First-principles data

hybrid DFT (HSE06) gives ZrSeS2 in Pnma, No. 62 a calculated Eg (direct) of 1.97 eV.

r²SCAN+rVV10 predicts that Mn3CoTe4 in I-42m, No. 121 has a calculated Eg (direct) of 0.53 eV.

DFT (PBE) predicts that silver plumbite (Ag2PbO2) in C2/c, No. 15 has a calculated Eg (direct) of 1.67 eV.

hybrid DFT (HSE06) gives BiAgLi2 in Cmcm, No. 63 a calculated Eg (direct) of 0.58 eV.

hybrid DFT (HSE06) predicts that Ba2OIBr in Ima2, No. 46 has a calculated Eg (direct) of 4.46 eV.

DFT (r2SCAN) predicts that trilithium arsenide (Li3As) in P6_3/mmc, No. 194 has a calculated Eg (direct) of 2.38 eV.

hybrid DFT (HSE06) gives BaNaTeF in P4/nmm, No. 129 a calculated Eg (direct) of 3.56 eV.

r²SCAN+D4 predicts that SBr5PO in P2_1/m, No. 11 has a calculated Eg (direct) of 1.54 eV.

PBE0 predicts that paralstonite barium calcium carbonate has a calculated Eg (direct) of 6.91 eV, a mass per unit volume of 3.66 g cm⁻³ and a formation energy with respect to competing phases of 8 meV per atom. As measured, BaCa(CO3)2 (P321) has a density of 3.6 g/cm³ (paralstonite).

hybrid DFT (HSE06) predicts that ScSr2O3Cl in P4/nmm, No. 129 has a calculated Eg (direct) of 5.79 eV.

DFT (r2SCAN) predicts that OsSrKO4 in P4/nmm, No. 129 has a calculated Eg (direct) of 0.96 eV.

r²SCAN+U predicts that WFe2LiO6 in Fdd2, No. 43 has a calculated Eg (direct) of 0.89 eV.

hybrid DFT (HSE06) predicts that GaBi2Te2Br5 in P-1, No. 2 has a calculated Eg (direct) of 1.96 eV.

hybrid DFT (HSE06) predicts that alpha-titanium nitride iodide in Pmmn, No. 59 has a calculated Eg (direct) of 0.54 eV.

r²SCAN+rVV10 gives K2AuSb in Cmcm a calculated Eg (direct) of 1.28 eV.

DFT (r2SCAN) gives TcCsH8 in Cc, No. 9 a calculated Eg (direct) of 4.15 eV.